First-principles data

At the GGA-PBE level, Nb2GeSn (P3m1) shows a formation enthalpy of 0.27 eV per atom.